| compound | space group | system | method | remark | work function [eV] | experiment |
|---|---|---|---|---|---|---|
| B19 WIr | Pmma | (100) surface, 8.9 Å film | LDA | - | 4.88 | - |
| Janus PtSSe | P3m1 | sheet, 3 layers | LDA | doubtful | 4.64 | - |
| TiNbO4 | Cmmm | (100) surface, 13.2 Å film | PBEsol | - | 4.83 | - |
| monoclinic TiSnS2Se2 | No. 8 | two-dimensional crystal, layer number N = 1 | rev-vdW-DF2 | doubtful | 5.87 | - |
| monoclinic Sc5InN6 (scandium indium nitride) | No. 12 | (100) face, film thickness 4.8 Å | PBEsol | - | 3.52 | - |
| AuZr2 | I4/mmm | (001) surface, 17.1 Å film | LDA | - | 4.20 | - |
| trigonal AgInSn intermetallic | No. 156 | (11-20) face, film thickness 8.7 Å | LDA | - | 4.42 | - |
| CsCl-type TiFe | - | (110) face, film thickness 16.5 Å | LDA | - | 4.52 | - |
| ZrRuN2 | R-3m | (11-20) surface, 10.0 Å film | PBE | - | 4.01 | - |
| hexagonal MoN (molybdenum mononitride) | No. 194 | (11-20) face, film thickness 5.7 Å | PBE | - | 4.17 | MoN (phase not stated): work function = 5.33 eV (capacitor top electrode material) |
| trigonal barium silicide | - | (11-20) face, film thickness 10.2 Å | PBE | - | 3.04 | - |
| hR3-calcium disilicide | - | (11-20) face, film thickness 5.7 Å | vdW-DF | - | 3.45 | - |
| SnSb2Te4 | - | bismuth atom occupying a tin lattice site (Bi_{Sn}) in a sheet, biaxial ε_∥ = +1%, doping level 1 in 4 | PBE+D3(BJ) | - | 4.14 | - |
| FePt2Ni2 | R-3m | (10-11) surface, 4.6 Å film | PBEsol | - | 5.46 | - |
| tetragonal BaSrRuO4 (barium strontium ruthenium oxide) | No. 107 | (100) face, film thickness 9.7 Å | PBEsol | - | 3.04 | - |
| cubic TlBi intermetallic | No. 216 | (110) face, film thickness 19.4 Å | r2SCAN+SOC | - | 4.01 | - |